Formula  Case  Functional  Remark  Energy change on moving the solute from a substitutional site in bulk Mo to the most stable segregation site [eV]
P at the [-111] Σ13 (431) symmetric tilt grain boundary in bcc Mo  one impurity atom per 1.01 nm²  PBEsol  the same calculation in r2SCAN missed its lab check  -1.38